{"formula": "monoclinic MoRu₃Ni₄", "sg": "#8", "case": "neutral interstitial B atom (Bᵢ), 24-atom cell", "xc": "r2SCAN", "remark": "doubtful: the average over energy may be far from the value at the Fermi level itself, and can even change the other way", "near-Fermi-level density of states (DOS, window half-width ≈ 0.4 eV) [states/eV per atom]": 1.157}
{"formula": "trigonal Pt₃Bi₄Te₂", "sg": "#157", "xc": "r2SCAN", "near-Fermi-level density of states (DOS, window half-width ≈ 0.4 eV) [states/eV per atom]": 0.432}
{"formula": "tetragonal Ni₉Al₃C", "sg": "#123", "case": "Al-site Pb (Pb_{Al}) (site 1 of 2), 16.7% Pb", "xc": "PBEsol", "remark": "doubtful: the average over energy may be far from the value at the Fermi level itself, and can even change the other way", "near-Fermi-level density of states (DOS, window half-width ≈ 0.4 eV) [states/eV per atom]": 0.598}
{"formula": "Pt4Ag5", "sg": "I4/mmm", "xc": "HSE06", "near-Fermi-level density of states (DOS, window half-width ≈ 0.4 eV) [states/eV per atom]": 0.400}
{"formula": "tetragonal Hf₃Si₂", "sg": "#127", "case": "Hf-site Nb (Nb_{Hf}) (6-fold site), 4.17% Nb", "xc": "PBEsol", "near-Fermi-level density of states (DOS, window half-width ≈ 0.4 eV) [states/eV per atom]": 0.645}
{"formula": "hexagonal Co₂Al₅", "sg": "#194", "case": "Co-site Ga (Ga_{Co}) (12-fold site), 1 in 8", "xc": "AM05", "near-Fermi-level density of states (DOS, window half-width ≈ 0.4 eV) [states/eV per atom]": 0.358}
{"formula": "triclinic Ag₇Al₃", "sg": "#2", "case": "Al-site Pb (Pb_{Al}) (next to 12 Ag), 1 in 9", "xc": "HSE06", "near-Fermi-level density of states (DOS, window half-width ≈ 0.4 eV) [states/eV per atom]": 0.236}
{"formula": "Zr5TiIr2", "sg": "P-4m2", "xc": "PBEsol", "near-Fermi-level density of states (DOS, window half-width ≈ 0.4 eV) [states/eV per atom]": 1.194, "maximum zone-centre vibrational frequency of the computational cell [cm-1]": 273.7}
{"formula": "La2Fe2SiGe3", "sg": "Pm", "xc": "r2SCAN+rVV10", "near-Fermi-level density of states (DOS, window half-width ≈ 0.4 eV) [states/eV per atom]": 0.524}
{"formula": "Zr2PtPdCu2In2", "sg": "P-4m2", "case": "neutral Zr-on-Pt antisite, 32-atom cell", "xc": "MS1", "near-Fermi-level density of states (DOS, window half-width ≈ 0.4 eV) [states/eV per atom]": 0.529}
{"formula": "trigonal Zr₂In₉", "sg": "#147", "case": "neutral missing In atom (v_{In}) (11-fold site), 33-atom cell", "xc": "HSE06", "near-Fermi-level density of states (DOS, window half-width ≈ 0.4 eV) [states/eV per atom]": 0.341}
{"formula": "Zr2Ta3Si4", "sg": "P21/c", "case": "neutral Si vacancy (next to 1 Si, 5 Ta and 3 Zr), 36-atom cell", "xc": "HSE06", "near-Fermi-level density of states (DOS, window half-width ≈ 0.4 eV) [states/eV per atom]": 0.243}
{"formula": "hexagonal Laves phase HfFe₂", "case": "Hf-site Nb (Nb_{Hf}), 1 in 12", "xc": "PBEsol", "near-Fermi-level density of states (DOS, window half-width ≈ 0.4 eV) [states/eV per atom]": 1.029, "spin polarization P close to the Fermi level [%]": -9.76, "net spin magnetisation per cell [μ_B]": 32.34, "largest on-site spin moment [μ_B]": 1.646}
{"formula": "monoclinic La₂Pt₂Ge₃", "sg": "#11", "case": "La-site Ca (Ca_{La}) (9-fold site), 1 in 8", "xc": "rev-vdW-DF2", "near-Fermi-level density of states (DOS, window half-width ≈ 0.4 eV) [states/eV per atom]": 0.413}
{"formula": "monoclinic Sr₅Ga₉", "sg": "#12", "case": "neutral missing Sr atom (v_{Sr}) (18-fold site), 42-atom cell", "xc": "r2SCAN+rVV10", "near-Fermi-level density of states (DOS, window half-width ≈ 0.4 eV) [states/eV per atom]": 0.359}
{"formula": "triclinic Ge₅Si₅C₂", "sg": "#1", "xc": "rev-vdW-DF2", "near-Fermi-level density of states (DOS, window half-width ≈ 0.4 eV) [states/eV per atom]": 0.147}
{"formula": "mullite-type Bi₂Fe₄O₉", "case": "Bi-site Mg (Mg_{Bi}), 1 in 4", "xc": "PBEsol", "remark": "not the ground state; doubtful: the moment doesn't fit the electron count, so bands are partly filled on this k-mesh", "near-Fermi-level density of states (DOS, window half-width ≈ 0.4 eV) [states/eV per atom]": 0.617, "spin polarization P close to the Fermi level [%]": -45.08, "net spin magnetisation per cell [μ_B]": 22.64, "largest on-site spin moment [μ_B]": 3.327}
{"formula": "tetragonal HfTiGe", "sg": "#129", "case": "Hf-site Zr (Zr_{Hf}), 1 in 8", "xc": "TM", "near-Fermi-level density of states (DOS, window half-width ≈ 0.4 eV) [states/eV per atom]": 0.772}
{"formula": "rhombohedral Ca₄Pt₃Ag", "sg": "#166", "case": "neutral Ca-on-Pt antisite defect (Ca_{Pt}) (8-fold site), 32-atom cell", "xc": "HSE06", "near-Fermi-level density of states (DOS, window half-width ≈ 0.4 eV) [states/eV per atom]": 0.320}
{"formula": "Sc4Ir3", "sg": "R-3m", "xc": "PBEsol", "near-Fermi-level density of states (DOS, window half-width ≈ 0.4 eV) [states/eV per atom]": 0.498}
{"formula": "orthorhombic copper(II) carbodiimide (CuCN₂)", "sg": "#63", "xc": "r2SCAN", "near-Fermi-level density of states (DOS, window half-width ≈ 0.4 eV) [states/eV per atom]": 0.283}
{"formula": "YRh4Ga6", "sg": "P-6m2", "case": "Cu substituting for Rh (9-fold site), 1 in 12", "xc": "HSE06", "near-Fermi-level density of states (DOS, window half-width ≈ 0.4 eV) [states/eV per atom]": 0.309}
{"formula": "tetragonal InGaAsSb", "sg": "#99", "case": "As-site Se (Se_{As}), 1 in 8", "xc": "BEEF-vdW", "near-Fermi-level density of states (DOS, window half-width ≈ 0.4 eV) [states/eV per atom]": 0.409}
{"formula": "tetragonal SrMg₈Ir₄", "sg": "#139", "case": "neutral missing Ir atom (v_{Ir}), 52-atom cell", "xc": "HLE17", "remark": "doubtful: the cell's symmetry or starting geometry may have kept it from a lower structure", "near-Fermi-level density of states (DOS, window half-width ≈ 0.4 eV) [states/eV per atom]": 0.520}
{"formula": "orthorhombic IrSn", "sg": "#63", "xc": "vdW-DF-C09", "near-Fermi-level density of states (DOS, window half-width ≈ 0.4 eV) [states/eV per atom]": 0.438}
{"formula": "tetragonal Ca₃YIn₁₂", "sg": "#123", "case": "neutral Ca interstitial (Caᵢ), 32-atom cell", "xc": "BEEF-vdW", "near-Fermi-level density of states (DOS, window half-width ≈ 0.4 eV) [states/eV per atom]": 0.470}
{"formula": "orthorhombic La₂Ni₃IrSn₄", "sg": "#21", "xc": "HSE12s", "near-Fermi-level density of states (DOS, window half-width ≈ 0.4 eV) [states/eV per atom]": 0.498}
{"formula": "tetragonal Ti₂CrGa₂", "sg": "#127", "xc": "r2SCAN", "near-Fermi-level density of states (DOS, window half-width ≈ 0.4 eV) [states/eV per atom]": 0.769, "spin polarization P close to the Fermi level [%]": -31.47, "largest on-site spin moment [μ_B]": 3.307}
{"formula": "rhombohedral Zr₂Al₂Si₂C₅", "sg": "#166", "case": "Al-site Ga (Ga_{Al}), 12.5% Ga", "xc": "PBEsol", "remark": "doubtful: differences from other cells or methods may come from unequal k-meshes, smearings or other settings", "near-Fermi-level density of states (DOS, window half-width ≈ 0.4 eV) [states/eV per atom]": 0.139}
{"formula": "tetragonal Ni₄In₂SnBi₅", "sg": "#111", "xc": "r2SCAN+rVV10", "near-Fermi-level density of states (DOS, window half-width ≈ 0.4 eV) [states/eV per atom]": 0.510, "alloy formation enthalpy from the P42/mcm parent compounds Ni₂InSn₃ and Ni₂InBi₃ [meV/atom]": 23.26}
{"formula": "hexagonal MgAu₆In", "sg": "#187", "case": "neutral interstitial O atom (Oᵢ), 24-atom cell", "xc": "r2SCAN-L", "near-Fermi-level density of states (DOS, window half-width ≈ 0.4 eV) [states/eV per atom]": 0.287}
{"formula": "orthorhombic SrAuP", "sg": "#47", "case": "P-site Te (Te_{P}), 25% Te", "xc": "LAK", "near-Fermi-level density of states (DOS, window half-width ≈ 0.4 eV) [states/eV per atom]": 0.292}